Calculated properties

Within HSE06, Ti2Se3 (Cc, monoclinic) is found to have a calculated E_gap of 0.72 eV.

Y6Pt2Se3S (C2/m) was studied in r2SCAN, where its stiffness coefficient c11 equals 127 GPa, its stiffness coefficient c12 equals 46.4 GPa, its stiffness coefficient c13 equals 51.4 GPa, its stiffness coefficient c22 equals 126 GPa, its stiffness coefficient c23 equals 53.1 GPa and its stiffness coefficient c33 equals 121 GPa.

Within r2SCAN+U, FeNpO4 (P21/c) is found to have a m_e*[001] of 1.7 m₀ and an electron m* (∥ b) of 2.2 m₀.

Within r2SCAN, CuTi2Se4 (Fd-3m) is found to have an EFG V_zz (Cu) of 0.00 ×10²¹ V/m², an EFG V_zz (Ti) of 1.54 ×10²¹ V/m², a quadrupole asymmetry parameter for titanium of 0.00, a Ti quadrupolar coupling constant C_Q (absolute value) of 9.21 MHz, a highest NQR transition frequency for Ti of 1.97 MHz and an EFG V_zz (Se) of 3.14 ×10²¹ V/m².

ordered CaIrGa0.5Al1.5 (Cm, monoclinic) was studied in r2SCAN, where its (ρλ)_max (worst transport axis) equals 46.7 ×10⁻¹⁶ Ω m².

Within r2SCAN, Tc(SeO3)2 (P2_1/c, monoclinic) is found to have an average electron effective mass of 9.40 m₀.

BaP2TeO8 (R32, rhombohedral) was studied in r2SCAN, where its atomic volume equals 13.8 Å3/atom.

InGeTe3 (P-31m, trigonal) was studied in r2SCAN+rVV10 shifted to the HSE06 gap, where its long-wavelength index of refraction equals 3.42, its electronic part of the relative permittivity (ε_el) equals 11.7, its index of refraction at 589 nm equals 4.28, its optical birefringence (λ → ∞) equals 0.363, its 589 nm birefringence equals 1.165 and its direct absorption onset at α = 1 μm⁻¹ equals 1.56 eV.